With r2SCAN+rVV10, we obtain for La0.4Zr0.4Hf0.2O1.62N0.12 glass (remark: a learned potential made the glass) a ρ of 6.517 g/cm³, a Young's modulus of 108 GPa, a ⟨CN_cation⟩ of 6.48, a bond length (mean) of 2.293 Å and a formation energy of -3.57 eV atom⁻¹.
Calculations on amorphous Si58Ca33Zr9 oxide with r2SCAN+rVV10 (remark: a learned potential made the glass) yield a ρ of 2.971 g/cm³, a Young's modulus of 73.9 GPa, a ⟨CN_cation⟩ of 4.92, a bond length (mean) of 2.007 Å and a formation energy of -3.19 eV atom⁻¹.
With r2SCAN+rVV10, we obtain for ZnO-SiO2-SnO2 glass (molar ratio 49:29:22) (remark: a learned potential made the glass) a ρ of 4.721 g/cm³, a Young's modulus of 89.9 GPa, a ⟨CN_cation⟩ of 4.51, a bond length (mean) of 1.913 Å and a formation energy of -2.09 eV atom⁻¹.
With r2SCAN+rVV10, we obtain for amorphous Si oxynitride with 32% N (remark: a learned potential made the glass) a ρ of 2.575 g/cm³, a Young's modulus of 124 GPa, a ⟨CN_cation⟩ of 4.00, a bond length (mean) of 1.670 Å and a formation energy of -2.24 eV atom⁻¹.
With r2SCAN with HSE06's shift, we obtain for ZnO-SnO2-Ga2O3 glass (molar ratio 52.5:38.3:9.3) (remark: a learned potential made the glass) a refractive index at 633 nm of 2.024.
Calculations on In2O3-ZnO-SnO2-MgO glass (molar ratio 35.1:33.8:17.6:13.5) with r2SCAN+rVV10 (remark: a learned potential made the glass) yield a ρ of 6.327 g/cm³, a Young's modulus of 114 GPa, a ⟨CN_cation⟩ of 5.25, a bond length (mean) of 2.102 Å and a formation energy of -1.82 eV atom⁻¹.
With r2SCAN with HSE06's shift, we obtain for In2O3-ZnO-Al2O3 glass (molar ratio 71.2:19.8:9) (remark: a learned potential made the glass) a refractive index at 633 nm of 2.108.
With r2SCAN with HSE06's shift, we obtain for SiO2-BaO glass (molar ratio 71:29) (remark: a learned potential made the glass) a theoretical Tauc bandgap E_g of 6.21 eV and a refractive index at 633 nm of 1.600.
With r2SCAN meta-GGA, we obtain for Se58As23Sb19 glass (remark: a learned potential made the glass) a DC dielectric constant of 18.4.
Calculations on glassy Zr61Si31Cu8 with r2SCAN meta-GGA (remark: a learned potential made the glass) yield a ρ of 5.965 g/cm³, a mean coordination number (MCN) of 11.9, a bond length (mean) of 3.030 Å and a formation energy of -0.511 eV atom⁻¹.
With r2SCAN meta-GGA, we obtain for glassy Co40B34Ni26 (remark: a learned potential made the glass) a ρ of 7.929 g/cm³, a mean coordination number (MCN) of 11.8, a bond length (mean) of 2.322 Å and a formation energy of -0.0681 eV atom⁻¹.
Calculations on amorphous Sb19Si12Se41Te28 with r2SCAN+rVV10 (remark: a learned potential made the glass) yield a ρ of 4.796 g/cm³, a Young's modulus of 16.5 GPa, a mean coordination number (MCN) of 2.50, a bond length (mean) of 2.576 Å and a formation energy of -0.177 eV atom⁻¹.
Calculations on SiO2-MgO glass (molar ratio 77:23) with r2SCAN with HSE06's shift (remark: a learned potential made the glass) yield a theoretical Tauc bandgap E_g of 6.47 eV and a refractive index at 633 nm of 1.490.
With r2SCAN+rVV10, we obtain for Si0.89Zr0.11O0.35N1.1 glass (remark: a learned potential made the glass) a ρ of 3.295 g/cm³, a Young's modulus of 199 GPa, a ⟨CN_cation⟩ of 4.21, a bond length (mean) of 1.786 Å and a formation energy of -1.54 eV atom⁻¹.
With HSE06 hybrid DFT, we obtain for S38.2Ge32Te18.8Si11 glass (remark: a learned potential made the glass) a theoretical E_g (without band tails) of 1.97 eV.
Calculations on amorphous Ge27As22Se27Te24 with r2SCAN+rVV10 (remark: a learned potential made the glass) yield a ρ of 4.818 g/cm³, a Young's modulus of 21.4 GPa, a mean coordination number (MCN) of 2.76, a bond length (mean) of 2.507 Å and a formation energy of -0.0275 eV atom⁻¹.
With r2SCAN with HSE06's shift, we obtain for Se83As17 glass (remark: a learned potential made the glass) a refractive index at 1550 nm of 2.697.
With r2SCAN+rVV10, we obtain for Zr0.93La0.07O0.98N0.66 glass (remark: a learned potential made the glass) a ρ of 5.575 g/cm³, a Young's modulus of 132 GPa, a ⟨CN_cation⟩ of 6.00, a bond length (mean) of 2.180 Å and a formation energy of -2.81 eV atom⁻¹.
With r2SCAN+rVV10, we obtain for In2O3-SiO2 glass (molar ratio 85.2:14.8) (remark: a learned potential made the glass) a ρ of 6.532 g/cm³, a Young's modulus of 108 GPa, a ⟨CN_cation⟩ of 5.50, a bond length (mean) of 2.130 Å and a formation energy of -1.89 eV atom⁻¹.
With r2SCAN+rVV10, we obtain for amorphous Al27Hf26Ta24Nb23 oxide (remark: a learned potential made the glass) a ρ of 6.202 g/cm³, a Young's modulus of 110 GPa, a ⟨CN_cation⟩ of 5.53, a bond length (mean) of 1.974 Å and a formation energy of -3.19 eV atom⁻¹.
Calculations on SnO2-In2O3-GeO2 glass (molar ratio 47.9:22.7:29.4) with r2SCAN+rVV10 (remark: a learned potential made the glass) yield a ρ of 6.130 g/cm³, a Young's modulus of 104 GPa, a ⟨CN_cation⟩ of 5.47, a bond length (mean) of 2.048 Å and a formation energy of -1.75 eV atom⁻¹.
With r2SCAN+rVV10, we obtain for amorphous As35Si6Te59 (remark: a learned potential made the glass) a ρ of 5.249 g/cm³, a Young's modulus of 21.6 GPa, a mean coordination number (MCN) of 2.53, a bond length (mean) of 2.635 Å and a formation energy of 0.0968 eV atom⁻¹.
With a learned potential, we obtain for amorphous As41Ge18Se41 a ρ of 4.353 g/cm³, an atomic number density ρ_0 of 34.41 atoms/nm³ and an average CN of 2.788.
With r2SCAN with HSE06's shift, we obtain for amorphous Ge40Te60 (remark: a learned potential made the glass) a refractive index at 1550 nm of 4.795.
Calculations on ZnO-GeO2-In2O3-SnO2 glass (molar ratio 62.4:23.7:7.5:6.5) with r2SCAN+rVV10 (remark: a learned potential made the glass) yield a ρ of 5.550 g/cm³, a Young's modulus of 92.7 GPa, a ⟨CN_cation⟩ of 4.60, a bond length (mean) of 1.985 Å and a formation energy of -1.67 eV atom⁻¹.
With r2SCAN meta-GGA, we obtain for glassy Fe68B27Co5 (remark: a learned potential made the glass) a ρ of 7.269 g/cm³, a mean coordination number (MCN) of 12.1, a bond length (mean) of 2.427 Å and a formation energy of -0.00924 eV atom⁻¹.
With r2SCAN with HSE06's shift, we obtain for Sb58Te27Se15 glass (remark: a learned potential made the glass; this method failed a lab check: Tauc gap, between like materials) a theoretical Tauc bandgap E_g of 0.410 eV.
With r2SCAN with HSE06's shift, we obtain for TiO2-Ga2O3-PbO-TeO2 glass (molar ratio 32.4:11.7:21.2:34.6) (remark: a learned potential made the glass) a theoretical Tauc bandgap E_g of 3.81 eV and a refractive index at 633 nm of 2.150.
With r2SCAN with HSE06's shift, we obtain for amorphous Al53Ba47 oxide (remark: a learned potential made the glass) a theoretical Tauc bandgap E_g of 4.83 eV and a refractive index at 633 nm of 1.752.
With r2SCAN meta-GGA, we obtain for SnO2-In2O3-GeO2-Ga2O3 glass (molar ratio 50.3:16.2:29.9:3.6) (remark: a learned potential made the glass) a DC dielectric constant of 13.5.
Calculations on Al0.79Zr0.21O1.07N0.36 glass with r2SCAN meta-GGA (remark: a learned potential made the glass) yield a DC dielectric constant of 12.7.
Calculations on glassy Fe64Ni24Nb12 with r2SCAN meta-GGA (remark: a learned potential made the glass) yield a ρ of 8.152 g/cm³, a mean coordination number (MCN) of 12.6, a bond length (mean) of 2.617 Å and a formation energy of 0.0798 eV atom⁻¹.